{"formula": "ordered Sr0.5Ca0.5Sn3", "sg": "No. 123", "case": "119Sn Mössbauer spectrum", "xc": "r2SCAN", "⟨δ⟩ relative to CaSnO3 or SnO2 [mm/s]": 2.60}